Q: What does DFT (r2SCAN) give for P at the Σ3 (111)[1-10] symmetric tilt grain boundary in fcc Cu (substituting for Cu 2.1 Å from the boundary plane, one solute atom per 0.66 nm²) (remark: this method missed its lab check)?
A: The segregation energy from substitutional solution in bulk copper (negative when the solute is bound) is -0.01 eV.